Formula; Space group; System; Method; Result
TiCl2; Fmm2; +1% biaxial strain in the (010) plane; PET-OMat-S+D3(BJ) (machine-learned potential); "strain energy per atom 1.935 meV atom⁻¹; average in-plane normal stress (+ tensile, − compressive) 1.614 GPa"
Lu2Mn2O3Se2; I4/mmm; on the lattice of Lu2Fe2O3Se2; HSE06; net spin moment 1.1 Bohr magnetons per atom
tetragonal AlCoNbLi; P4₂/mmc, no. 131; -; PBEsol+SOC; net spin moment 0.1 Bohr magnetons per atom
monoclinic Nb₂Mg₃O₈; C2/m, no. 12; -; r2SCAN-L; calculated direct gap Eg,dir 4.674 eV
In2GaSe2S; P3m1; -; r2SCAN+D3(BJ); cell volume per atom 27 Å³ per atom
orthorhombic TiZr₂HfN₂; Amm2, no. 38; -; PBEsol; "spectral reflectance at 589 nm 48.67 %; n(589 nm) 3.203; Im(ñ) at 589 nm 2.701; n(193 nm) 1.881; Im(ñ) at 193 nm 2.002"
Ag2F3; P4/mmm; -; PET-MAD-S 1.6 (machine-learned potential); cell volume per atom 17 Å³ per atom
W2HfS2Se4; P3m1; -; r2SCAN+D3(BJ); ΔEf -0.9 eV atom⁻¹